Simulation summary

When IrCoSb₂O₈ (No. 2) is calculated with DFT-HSE06, the calculated band gap is 0.00 eV.
When a (112̄0) slab of Ga₂In₃P₂Sb₃ (No. 160) (8.6 Å thick film) is calculated with DFT (LDA), the calculated band gap is 0.89 eV.
We ran DFT-HSE06 on the (100) surface of MgCd2O3 (Cmc21) (10.5 Å film) and found that its calculated band gap is 2.49 eV.
We ran DFT-HSE06 on a (110) slab of intermetallic Ta₅VMo₄ (No. 123) (6.8 Å thick film) and found that its calculated band gap is 0.00 eV.
We ran DFT-HSE06 on a (101̄0) slab of magnesium titanium carbide MgTi₂C (No. 194) (13.3 Å thick film) and found that its calculated band gap is 0.00 eV.
We ran HISS on a (100) surface slab of intermetallic RuIr₂Co (approximately 8 Å in thickness, {110}-oriented with respect to the parent tetragonal axes) and found that its calculated band gap is 0.00 eV.
When the (110) surface of Y3Au2Zn (P4/mmm) (12.6 Å film) is calculated with DFT-PBEsol, the calculated band gap is 0.00 eV.
When a sheet of TeSe2 (C2) (2 layers) is calculated with HSE06+D3, the calculated band gap is 2.22 eV.
We ran DFT-HSE06 on Sc₆AsS₅ (No. 12) and found that its calculated band gap is 0.00 eV.
We ran DFT-HSE06 on a (010) slab of intermetallic Pd₂Au₃Sn₂ (No. 12) (5.2 Å thick film) and found that its calculated band gap is 0.00 eV.
We ran DFT-HSE06 on a (110) slab of yttrium silver sulfide YAgS₂ (No. 12) (11.5 Å thick film) and found that its calculated band gap is 3.25 eV.
When tetragonal sodium alanate is calculated with GW (G0W0@PBEsol), the calculated band gap is 6.70 eV.
When a (010) slab of intermetallic Cr₄Ni (No. 69) (3.9 Å thick film) is calculated with DFT-HSE06, the calculated band gap is 0.00 eV.
We ran HISS on SrTiO3 (R-3) and found that its calculated band gap is 6.23 eV. In experiments on SrTiO3 (perovskite), the band gap is 3.2 eV (indirect, approximate).
We ran MS2 on TiRhAs (F-43m) and found that its calculated band gap is 1.08 eV.
When a (101) slab of intermetallic IrNiSn₄ (No. 123) (14.5 Å thick film) is calculated with DFT-HSE06, the calculated band gap is 0.00 eV.
We ran DFT-HSE06 on a (100) slab of zirconium tantalum silicide Zr₂TaSi₂ (No. 127) (6.8 Å thick film) and found that its calculated band gap is 0.00 eV.
When Hf₂Te₃Se₅ (No. 6) is calculated with HISS, the calculated band gap is 0.00 eV.
We ran DFT-HSE06 on a (0001) slab of intermetallic Mg₃Zr₂ (No. 166) (12.9 Å thick film) and found that its calculated band gap is 0.00 eV.
When a (100) slab of Sc₄SbTe₃ (No. 139) (14.5 Å thick film) is calculated with r²SCAN+SOC, the calculated band gap is 0.00 eV.
When a (001) surface slab of intermetallic RhPt₃In (approximately 8 Å in thickness, {110}-oriented in the parent tetragonal frame, gallium in place of the outermost indium) is calculated with DFT-HSE06, the calculated band gap is 0.00 eV.
We ran r²SCAN50 on Cu2HgSiSeSTe2 (Cm) and found that its calculated band gap is 3.31 eV.
We ran TPSS on Ga₅InPAs₅ (No. 8) and found that its calculated band gap is 0.55 eV.
When a (101) slab of magnesium tantalum nitride MgTaN₂ (No. 141) (7.7 Å thick film) is calculated with HSEsol+SOC, the calculated band gap is 0.00 eV.